We ran PBEsol on Ta2O5 (I4/mmm) (at 2 GPa) and found that its ΔV/V$_0$ is -1.307 %. When KBiO$_2$ (R$\bar{3}$m, rhombohedral) (at a pressure of 10 GPa) is calculated with PBE, the ΔV/V$_0$ is -10.79 %. When alpha-vanadium(V) oxide (at a pressure of 2 GPa) is calculated with PBE+D3(BJ), the ΔV/V$_0$ is -3.738 %. We ran PBE on PbCaSn$_2$O$_6$ (P4/mmm, tetragonal) (at a pressure of 4 GPa) and found that its ΔV/V$_0$ is -2.538 %. We ran PBEsol on Li$_2$Ag$_4$O$_3$ (P$\bar{3}$m1, trigonal) (at a pressure of 8 GPa) and found that its ΔV/V$_0$ is -8.443 %. When SrBiNO$_2$ (I4/mcm, tetragonal) (at a pressure of 7.5 GPa) is calculated with PBEsol, the ΔV/V$_0$ is -5.848 %. We ran PBEsol on RuCoNiSi$_6$ (I4mm, tetragonal) (at a pressure of 3 GPa) and found that its ΔV/V$_0$ is -1.606 %. We ran PBE+D3(BJ) on BiTaS$_2$Se$_2$ (P3m1, trigonal) (at a pressure of 3 GPa) and found that its ΔV/V$_0$ is -6.333 %.